{"formula": "reaction MoCp(CO)2(NO)* → MoCp(CO)(NO)* + CO* on Mo(110) precovered with 11.4 O per nm²", "case": "A = 1.75 nm²", "xc": "harmonic transition-state theory on rev-vdW-DF2", "remark": "this method missed its lab check on clean surfaces' barriers; the layer has a lower arrangement that the search missed; the barrier may be too high, as the path starts above the reactants' lowest state; the layer rearranges into a higher form than its reference, and a lower one may exist", "log10 of the reaction probability per collision from the gas (300 °C, if the layer doesn't block it)": 0.0}
{"formula": "elementary step CH3OH* → CH2OH* + H* over Ru(10-15) in the presence of 1.8 adsorbed PhEt molecules per nm²", "case": "1.69 nm² cell, PhEt: ethylbenzene", "xc": "harmonic transition-state theory on r2SCAN+rVV10//rev-vdW-DF2", "remark": "the same calculation in rev-vdW-DF2 missed its lab check on clean surfaces' barriers; any barrier to entering the layer is left out", "log10 of the reaction probability per collision from the gas (300 °C, if the layer doesn't block it)": -0.5}